Calculated properties

## monoclinic CaFe3O6 [C2/c]
r2SCAN meta-GGA results
net magnetic moment μ: 0.00 Bohr magnetons per atom

## hexagonal CsK2Au3Bi2 [P63/mmc]
r2SCAN+rVV10 results
crystal density: 7.58 g/cc
ΔE vs. competing phases: 61 meV/atom
cohesive energy E_c: 2.77 eV/atom